Computed values

Sb, (0001) film, about 15 Å thick, with Bi for the outermost Sb | HSE06 (remark: doubtful: the step to a band edge, which was taken from another method's bands, may not hold here) | WF: 3.95 eV
ordered Si1.5Ge0.5C in Imm2, (1 0 0) face, t_film = 7.8 Å | PBE | conduction band minimum below the vacuum level: 5.05 eV